DFT results

NbPd12Cu3 in P4/mmm | r2SCAN meta-GGA | interband ε2 at 0.5 eV: 105 | interband ε2 at 0.75 eV: 111 | interband ε2 at 1 eV: 63 | interband ε2 at 1.25 eV: 40 | interband ε2 at 1.5 eV: 35 | interband ε2 at 2 eV: 20
Ba2Mg5Sn3 in Ibam, recoil-free γ-ray resonance absorption by tin-119 | r2SCAN meta-GGA | mean isomer shift δ with respect to CaSnO3 or SnO2: 1.94 mm/s
Ca2Zn3Al5 in P-4m2 | r2SCAN meta-GGA | optical absorption per unit volume of a small spherical particle in water between 400 and 700 nm: 11 μm²/μm³ | optical absorption per unit volume of a small spherical particle in water between 700 and 1350 nm: 4.9 μm²/μm³
YNiSb2 in P4/nmm | r2SCAN meta-GGA | maximum ρλ over the transport axes: 39.3 ×10⁻¹⁶ Ω m²
TiNiAu in I4mm | r2SCAN meta-GGA | free-carrier plasma energy without interband screening: 3.85 eV | minimum unscreened plasma energy over polarizations: 2.68 eV | energy of the lowest plasmon mode: 12.38 eV | onset of interband transitions: 0.44 eV | solar-weighted absorptance of an optically thick sample: 48 % | luminous transmittance T_lum for a 10 nm thin film: 16 %
ZnGeO3 in Pmma | r2SCAN meta-GGA | energy above hull (E_hull): 88 meV atom⁻¹ | cohesive energy: 4.46 eV/atom | ρ: 5.22 g cm⁻³
SrZn3Ga2 in C2/m | r2SCAN meta-GGA | CIELAB lightness: 82 | CIELAB red-green coordinate a*: 0.00 | CIELAB b*: -2 | C*ab: 2
EuCo2Si2 in I4/mmm | r2SCAN meta-GGA | free-carrier plasma energy without interband screening: 3.53 eV | minimum unscreened plasma energy over polarizations: 3.04 eV | energy of the lowest plasmon mode: 16.27 eV | solar-weighted absorptance of an optically thick sample: 48 % | luminous transmittance T_lum for a 10 nm thin film: 37 % | hyperbolic spectral bandwidth Δ(ħω): 0.00 eV
RhZn2Ge2 in C2/m | r2SCAN meta-GGA | Fermi-level DOS projected onto Rh 4d orbitals (per eV per Rh atom): 0.33 | Fermi-level DOS projected onto Zn 3d orbitals (per eV per Zn atom): 0.010 | Fermi-level DOS projected onto Ge 4s orbitals (per eV per Ge atom): 0.035 | Fermi-level DOS projected onto Ge 4p orbitals (per eV per Ge atom): 0.30
Ca3Au in Pnma | r2SCAN meta-GGA | average Bader volume of Ca: 21.9 Å^3 | average Bader volume of Au: 65.9 Å^3
Cs5OsO6 in C2/m | r2SCAN meta-GGA | ⟨q_Bader⟩(Cs): 0.83 e | ⟨q_Bader⟩(Os): 2.71 e | ⟨q_Bader⟩(O): -1.15 e
CuPtF6 in Cc | r2SCAN+U | Cu-projected spin moment magnitude from a calculation with spin-orbit coupling: 0.81 Bohr magnetons | net spin moment with SOC: 0.99 μB per formula unit
La3Ni2Zn2Si4 in Immm | r2SCAN meta-GGA | optical absorption per unit volume of a small spherical particle in water between 400 and 700 nm: 17 μm²/μm³ | optical absorption per unit volume of a small spherical particle in water between 700 and 1350 nm: 7.7 μm²/μm³
HgGaSbTe in R3m | r2SCAN+rVV10 | CIELAB lightness: 69 | CIELAB red-green coordinate a*: 2 | CIELAB b*: 3 | C*ab: 3
Ti2N in P-3m1 | r2SCAN meta-GGA | first-neighbor distance r(Ti–N): 2.09 Å
CsRbCo2Br8 in P-1 | r2SCAN+U+rVV10 | ⟨q_Bader⟩(Cs): 0.87 e | ⟨q_Bader⟩(Rb): 0.87 e | ⟨q_Bader⟩(Co): 1.17 e | ⟨q_Bader⟩(Br): -0.51 e